Computed values

| Formula | System | Functional | Remark | Result |
|---|---|---|---|---|
| amorphous Ga-Zn oxide (Ga:Zn = 1:2) | O atom (bonded to 2 Ga and 1 Zn; 3.59 Å from the defect) at an O vacancy (charge 0; the missing O was bonded to 2 Ga and 2 Zn; nearest metals Ga at 1.5 Å, Zn at 1.5 Å, Ga at 1.9 Å, Zn at 2.9 Å and Ga at 3.5 Å) | LAK on r2SCAN geometries | such values missed their lab check; a learned potential made the glass | quadrupole coupling C_Q of ¹⁷O -3.62 MHz |
| the reaction Al(C2H5)3* → Al(C2H5)2* + C2H5* on Al/Ni-terminated NiAl(110) precovered with 1.2 iPr-dad per nm² | 1.64 nm² cell, iPr-dad: 1,4-diisopropyl-1,4-diazabutadiene | rev-vdW-DF2 | this method missed its lab check on clean surfaces' barriers; no saddle, and the path may rise further | energy of the proposed path's top above the adsorbed reactant 0.13 eV; energy of the proposed path's top relative to the gas-phase reactant -1.06 eV |
| the reaction Ru(Me-amd)2(CO)2* + H* → Ru(Me-amd)(CO)2* + HMe-amd* on Ru/Si-terminated CsCl-type RuSi(110) | HMe-amd: N,N'-dimethylacetamidine, Me-amd: N,N'-dimethylacetamidinate | rev-vdW-DF2 | this method missed its lab check; the saddle is only one stage's, and another may be higher; the barrier may be far too high, as the path may not begin at the reactant's lowest pose; DFT didn't follow the whole path | activation barrier from the separately adsorbed reactants 0.72 eV |
| the aqueous cleavage of the B-O bond of B(OH)F-OSi(OH)3 (a cluster model of borosilicate glass) by HF with HCl | 3 further explicit waters, etchant at 1 mol/L, its parts already together, associative path | ωB97M-V/C-PCM//B3LYP-D4 | this method missed its lab check; rough, as its top isn't a saddle | Gibbs energy barrier at 25 °C (largest rise from the reactants or any minimum reached first, even off the path) 31.5 kJ/mol; log10 of the Eyring rate per bond in s⁻¹ (25 °C, 1 mol/L of preassociated etchant) 7.3 |
| amorphous Ga2O3 | O atom (bonded to 3 Ga at 1.90 to 1.93 Å), defect-free, quenched sample 6 | r2SCAN with semicore states | such values missed their lab check; a learned potential made the glass | quadrupole coupling C_Q of ¹⁷O 4.80 MHz |
| diffusion of Si along the fcc Rh Σ5 (210)[001] symmetric tilt GB | - | RPBE | the same calculation in r2SCAN missed its lab check | activation energy including any defect formation (along [001]) 1.33 eV; activation energy including any defect formation (along [1-20]) 2.01 eV; activation energy in the easiest direction minus the bulk's -1.29 eV; activation energy in the easiest direction minus the bulk's, plus the segregation energy -2.17 eV |
| AlN(10-10) slab with a single H adsorbed on every top-layer N and a single OH on every top-layer Al | band of the bend of NH bonded to three Al (mixed with the bend of OH bonded to Al and Mo; the 2nd highest in wavenumber of 3 such; 2 modes per cell) at the reacting site after the step O-H* + MoO2Cl2 → O-MoO2Cl* + HCl, 0.9 nm² cell | PBEsol | not checked against measurements; the product may have lower forms; rough, from few k-points | infrared intensity (per cell, summed over both in-plane directions) 490 km/mol |
| gas-phase oxidative addition MoHCp(CO)2 + CH3CH2I → MoH(C2H5)CpI(CO)2 | - | ωB97X-D3(BJ) | - | activation entropy at 298 K and 1 bar (from separated reactants, singlet path) -186.3 J/(mol K); zero-point contribution to the activation enthalpy (from separated reactants, singlet path) 0.9 kJ/mol |